{"compound": "Cu2GeSSe2", "space_group": "Cmc21", "method": "r2SCAN", "distance to the next valence band [eV]": 0.02}
{"compound": "La3N5Se2Ta2", "space_group": "I4/mmm", "method": "r2SCAN", "electron effective mass [electron masses]": 0.21}
{"compound": "Fr4CdAs2", "space_group": "R-3m", "method": "r²SCAN+rVV10 shifted to the HSE06 gap", "refractive index at long wavelengths": 2.45, "electronic permittivity": 6.02, "refractive index at 589 nm": 3.16, "birefringence at long wavelengths": 0.300, "birefringence at 589 nm": 0.594, "onset of direct absorption at 1 per μm [eV]": 1.74}
{"compound": "Ba3Ga2SiSn", "space_group": "Imm2", "method": "r2SCAN", "volume [Å³ per atom]": 32.9}
{"compound": "Ag2Cl6LiMn", "space_group": "P1", "method": "r²SCAN+U", "field gradient Vzz (Li) [×10²¹ V/m²]": -0.036, "field gradient's asymmetry (Li)": 0.96, "quadrupole coupling size (Li) [MHz]": 0.035, "highest NQR line (Li) [MHz]": 0.020, "field gradient Vzz (Mn) [×10²¹ V/m²]": 3.28, "field gradient's asymmetry (Mn)": 0.41}
{"compound": "GaGe3Ni4", "space_group": "Cm", "method": "r2SCAN", "absorption of a small sphere in water (400 to 700 nm) [μm²/μm³]": 17, "absorption of a small sphere in water (700 to 1350 nm) [μm²/μm³]": 5.9}
{"compound": "Pt3SSe4Y8", "space_group": "R-3m", "method": "r2SCAN", "resistivity times mean free path along worst axis [×10⁻¹⁶ Ω m²]": 30.0}
{"compound": "O5SiVZn", "space_group": "P-1", "method": "r²SCAN+U", "elastic constant (C11) [GPa]": 314, "elastic constant (C12) [GPa]": 101, "elastic constant (C13) [GPa]": 84.6, "elastic constant (C22) [GPa]": 205, "elastic constant (C23) [GPa]": 88.9, "elastic constant (C33) [GPa]": 189}
{"compound": "Ca2CoFe7O24Sr6", "space_group": "Cmm2", "method": "r²SCAN+U", "mean Bader charge (Sr) [e]": 1.63, "mean Bader charge (Ca) [e]": 1.65, "mean Bader charge (Co) [e]": 1.77, "mean Bader charge (Fe) [e]": 1.97, "mean Bader charge (O) [e]": -1.19}
{"compound": "MnNiRhZn", "space_group": "F-43m", "method": "r2SCAN", "absorption of a small sphere in water (400 to 700 nm) [μm²/μm³]": 16, "absorption of a small sphere in water (700 to 1350 nm) [μm²/μm³]": 4.7}
{"compound": "Ca3Pd2Sr2", "space_group": "C2/m", "method": "r2SCAN", "shear modulus [GPa]": 12.5, "Young's modulus [GPa]": 32.2, "Poisson ratio": 0.29, "density [g/cm³]": 3.68, "hydrostatic bulk modulus [GPa]": 23.7, "universal anisotropy index": 1.4}
{"compound": "Fe9Ti7O24", "space_group": "P1", "method": "r²SCAN+U shifted to the HSE06 gap", "refractive index at long wavelengths": 2.36, "electronic permittivity": 5.58, "refractive index at 589 nm": 2.56, "birefringence at long wavelengths": 0.142, "birefringence at 589 nm": 0.175, "onset of direct absorption at 1 per μm [eV]": 2.29}
{"compound": "Ca3SbTe", "space_group": "Cmce", "method": "r²SCAN + SOC", "valence spin splitting [meV]": 0.00, "valence spin splitting coefficient α [eV Å]": 0.00, "conduction spin splitting [meV]": 0.00, "conduction spin splitting coefficient α [eV Å]": 0.00}
{"compound": "Rb3GdF6", "space_group": "C2", "method": "r2SCAN", "electrons per atom (filled shells, F 2p)": 5.7, "band centre from the valence band top (filled shells, F 2p) [eV]": -1.39}
{"compound": "At2HLa", "space_group": "P63/mmc", "method": "r²SCAN+rVV10", "electron mass (in the ab plane) [m_e]": 1.4, "electron mass (along c) [m_e]": 1.1}
{"compound": "elpasolite AlCs2F6K", "method": "HSE06", "calculated band gap [eV]": 9.21}